First-principles data

| Compound | System | Functional | Remark | Core-level N 1s binding-energy shift (relative to N bonded to 2 C and Ta in gaseous Ta(NtBu)(NMe2)3) [eV] |
|---|---|---|---|---|
| OH-terminated α-cristobalite SiO₂(101) bearing 4.9 single Si–OH groups per square nanometer | N atom (in C10H29N4Ta; bonded to H, 2 C and Ta; donating an H bond to O; one of 2 alike) of reacted Ta(NtBu)(NMe2)3 (turned into C10H29N4Ta (with H2 from the slab, on O)), adsorbed at an areal density of 0.61/nm² | HSE06 ΔSCF on r2SCAN+rVV10 geometries | not checked against measurements; other products may be lower | 2.38 |